DFT results

| compound | system | theory | remark | quadrupole coupling C_Q of ⁶⁷Zn [MHz] |
|---|---|---|---|---|
| amorphous indium gallium zinc oxide with an atomic ratio of In:Ga:Zn = 1:1:2 | Zn atom (bonded to 4 O at 1.91 to 1.99 Å), pristine, quenched model 1 | LAK on r2SCAN geometries | such values missed their lab check; a learned potential made the glass | 23.5 |